Re3Se2Te4 (P-6m2, no. 187) | rev-vdW-DF2 | density of states within about 0.2 eV of the Fermi energy: 0.998 states/eV per atom | near-EF spin polarization: 12.42 % | maximum spin magnetic moment on a single atom: 0.450 μ_B
Hf2S3Se (Fmm2), at 12 GPa | vdW-DF3-opt2 | density of states within about 0.2 eV of the Fermi energy: 0.429 states/eV per atom
Sc5AuAg4 (P4/mmm) | MS1 | density of states within about 0.2 eV of the Fermi energy: 0.691 states/eV per atom
Ag3F3O3Se (R3, no. 146) | r2SCAN+rVV10 | density of states within about 0.2 eV of the Fermi energy: 0.809 states/eV per atom